| crystal | space group | system | method | remark | result |
|---|---|---|---|---|---|
| α-quartz SiO2 | - | Hf_{Si}-H_{i} associate, charge 0, spin 1/2, about C1 symmetry, nucleus: O with 2 Si at 1.61 Å, 2.46 Å from the atom with the most spin | DFT-HSE06 | this charge is never the stable one | ¹⁷O isotropic hyperfine coupling constant -16.0 MHz; b(¹⁷O) in A∥ = a + 2b -2.83 MHz; ¹⁷O CQ -5.39 MHz; nuclear quadrupole coupling asymmetry η 0.22; integrated spin magnetization in the atom's Voronoi volume 0.015 electrons; integrated s spin density inside the atomic PAW sphere 0.002 electrons |
| monoclinic HfO2 | P21/c, #14 | F_{O}-V_{O} associate, charge -2, spin 1/2, on the O site with 4 Hf at a mean 2.20 Å and the O site with 3 Hf at a mean 2.08 Å, about C1 symmetry, nucleus: O with 3 Hf at 2.02 to 2.11 Å, 3.63 Å from the atom with the most spin | DFT-HSE06 | - | ¹⁷O isotropic hyperfine coupling constant -7.42 MHz; b(¹⁷O) in A∥ = a + 2b -1.95 MHz; ¹⁷O CQ 1.07 MHz; nuclear quadrupole coupling asymmetry η 0.70; integrated spin magnetization in the atom's Voronoi volume 0.043 electrons; integrated s spin density inside the atomic PAW sphere 0.001 electrons |
| Ga1 In1 O4 Zn1 | P2/m, #10 | Zn_{Ga}-Zn_{Ga} associate, Ga and Zn ordered in rows, charge +1, spin 3/2, about Cs symmetry, nucleus: O with 1 Ga at 1.92 Å and 2 Zn at 2.04 to 2.07 Å, 3.48 Å from the atom with the most spin, mean of 2 alike | r2SCAN on HSE06 geometries | in a test radical the isotropic part was over 25% off the all-electron value | ¹⁷O isotropic hyperfine coupling constant -19.8 MHz; b(¹⁷O) in A∥ = a + 2b -22.4 MHz |
| Hf1 O4 Zr1 | Pc, #7 | V_{O}-V_{Zr} associate, polar orthorhombic phase, Hf and Zr in alternate (001) planes, charge -3, spin 1/2, on the O site with 1 Hf and 2 Zr at a mean 2.11 Å, about C1 symmetry, nucleus: O with 1 Zr at 1.92 Å and 1 Hf at 2.00 Å, 4.85 Å from the atom with the most spin | r2SCAN on HSE06 geometries | in a test radical the isotropic part was over 25% off the all-electron value | ¹⁷O isotropic hyperfine coupling constant -10.8 MHz; b(¹⁷O) in A∥ = a + 2b -1.57 MHz |
| monoclinic ZrO2 | P21/c, #14 | Zr_{i} center, charge +1, spin 1/2, about C1 symmetry, nucleus: O with 4 Zr at 2.14 to 2.24 Å, 2.16 Å from the atom with the most spin | DFT-HSE06 | - | ¹⁷O isotropic hyperfine coupling constant 2.15 MHz; b(¹⁷O) in A∥ = a + 2b -3.84 MHz; ¹⁷O CQ 1.16 MHz; nuclear quadrupole coupling asymmetry η 0.24; integrated spin magnetization in the atom's Voronoi volume 0.044 electrons; p-orbital spin population in the atom's PAW sphere 0.002 electrons |
| corundum (Al2O3) | - | H_{i}-H_{i} associate, charge -1, spin 1/2, about C1 symmetry, nucleus: O with 4 Al at 1.86 to 2.11 Å and 1 H at 2.02 Å, 2.02 Å from the atom with the most spin | DD-PBE0 on HSE06 geometries | this charge is never the stable one | ¹⁷O isotropic hyperfine coupling constant -40.9 MHz; b(¹⁷O) in A∥ = a + 2b -10.8 MHz; ¹⁷O CQ 2.05 MHz; integrated spin magnetization in the atom's Voronoi volume 0.058 electrons |
| anatase TiO2 | - | Cu_{Ti} center, charge -1, spin 1, about D2d symmetry, nucleus: O with 2 Ti at 1.88 to 1.94 Å and 1 Cu at 1.96 Å, 1.96 Å from the atom with the most spin, mean of 4 alike | r2SCAN on HSE06 geometries | in a test radical the isotropic part was over 25% off the all-electron value | ¹⁷O isotropic hyperfine coupling constant -34.9 MHz; b(¹⁷O) in A∥ = a + 2b -10.3 MHz |